Simulation summary

[PET-OMAD-S (machine-learned potential)] MoPt3Pd3 (P63/m): minimum optical phonon frequency ω_min at the Γ point (imaginary modes negative) = 82.39 cm^-1
[DFT (PBEsol)] FeCo3Ni8 (P-31m): minimum optical phonon frequency ω_min at the Γ point (imaginary modes negative) = 109.4 cm^-1
[DFT (PBEsol)] Pt2Ni5 (I4/mmm): minimum optical phonon frequency ω_min at the Γ point (imaginary modes negative) = 74.76 cm^-1
[PET-MAD-S 1.6 (machine-learned potential)] Hf5TaRu6 (Immm): minimum optical phonon frequency ω_min at the Γ point (imaginary modes negative) = 84.45 cm^-1
[PET-OMat-S (machine-learned potential)] Cd3Hg2S2Te3 (R3m): minimum optical phonon frequency ω_min at the Γ point (imaginary modes negative) = 15.89 cm^-1
[PET-OMat-S (machine-learned potential)] Mn2ZrGe2 (I4/mmm): minimum optical phonon frequency ω_min at the Γ point (imaginary modes negative) = 120.6 cm^-1
[DFT (PBEsol)] Sr3Al2SnGe (Imm2): minimum optical phonon frequency ω_min at the Γ point (imaginary modes negative) = 55.91 cm^-1
[DFT (PBEsol)] SrVZnF6 (P312): minimum optical phonon frequency ω_min at the Γ point (imaginary modes negative) = 91.29 cm^-1
[DFT (PBEsol)] Mg2HfGa5 (I4/mmm): minimum optical phonon frequency ω_min at the Γ point (imaginary modes negative) = 82.50 cm^-1
[MACE-MPA-0 (machine-learned potential)] Ti3MoSi4 (Cmc21): minimum optical phonon frequency ω_min at the Γ point (imaginary modes negative) = 63.40 cm^-1
[DFT (PBEsol)] Zr4PdAu (P4/mmm): minimum optical phonon frequency ω_min at the Γ point (imaginary modes negative) = 60.94 cm^-1
[PET-OMAD-S (machine-learned potential)] Mg2Ag3In (P-3m1): minimum optical phonon frequency ω_min at the Γ point (imaginary modes negative) = 59.94 cm^-1
[rVV10] In2TeS (R3m): minimum optical phonon frequency ω_min at the Γ point (imaginary modes negative) = 37.18 cm^-1
[DFT (PBEsol)] In2Ga2N3As (Cm): minimum optical phonon frequency ω_min at the Γ point (imaginary modes negative) = 47.80 cm^-1
[PET-OMat-S+D3(BJ) (machine-learned potential)] MgCd4S3Te2 (I-4m2): minimum optical phonon frequency ω_min at the Γ point (imaginary modes negative) = 30.71 cm^-1
[PET-OMAD-S (machine-learned potential)] SrIn8 (I4/mmm) (remark: doubtful: it relaxed to a cell whose proportions differ from the given one's by over 8%): minimum optical phonon frequency ω_min at the Γ point (imaginary modes negative) = 43.15 cm^-1
[MACE-MPA-0 (machine-learned potential)] TaW3 (Immm): minimum optical phonon frequency ω_min at the Γ point (imaginary modes negative) = 147.1 cm^-1
[PET-OMAD-S (machine-learned potential)] Sr2Sn2Bi (Cmmm): minimum optical phonon frequency ω_min at the Γ point (imaginary modes negative) = 15.32 cm^-1
[DFT (PBEsol)] Ni4CuAl3 (P4/mmm): minimum optical phonon frequency ω_min at the Γ point (imaginary modes negative) = 116.4 cm^-1
[DFT (PBEsol)] WCoNi2Si5 (P3m1): minimum optical phonon frequency ω_min at the Γ point (imaginary modes negative) = 94.24 cm^-1
[DFT (PBEsol)] La4CoBi2 (I4/mmm): minimum optical phonon frequency ω_min at the Γ point (imaginary modes negative) = 48.70 cm^-1
[PET-OMat-S (machine-learned potential)] Pd3CuIn2 (P4/mmm): minimum optical phonon frequency ω_min at the Γ point (imaginary modes negative) = 70.11 cm^-1
[PET-OMAD-S (machine-learned potential)] Ti2TaGe6 (C222): minimum optical phonon frequency ω_min at the Γ point (imaginary modes negative) = 90.49 cm^-1
[MACE-MPA-0+D3(BJ) (machine-learned potential)] BaNb2O6 (Pbam): minimum optical phonon frequency ω_min at the Γ point (imaginary modes negative) = 20.87 cm^-1